Calculated properties

compound  symmetry  system  functional  remark  result
orthorhombic Si$_2$GeO$_6$  C222  ε$_{biax}$ = +2% in the (001) plane  GLLB-SC  doubtful  direction-averaged hole mass m$_h$ (harmonic mean) 3.198 m_e
CsHgAs3O6  R3  +2% biaxial strain in the (0001) plane  DFT (PBEsol)  -  direction-averaged hole mass m$_h$ (harmonic mean) 0.933 m_e; strain energy 1.748 meV per atom; mean biaxial stress (tension positive) 0.856 GPa